DFT results

Task: estimate the DFT-PBEsol result for ZrMoSe4 (space group Pmmn, #59) (remark: doubtful: it includes the strain energy of another functional's geometry).
Answer: formation energy -0.87 eV per atom